[r2SCAN molecular dynamics] (0001) graphite surface, one impact of a neutral 14 eV Ar atom, incident at 60° from the normal, on a line that passes 1.42 Å from C at the top and 1.17 Å from C at the top, slab at 0 K, depths below the host's highest atom, negative above it (remark: one trajectory, not a mean): increase in potential energy at t = 178.4 fs = 1.40 eV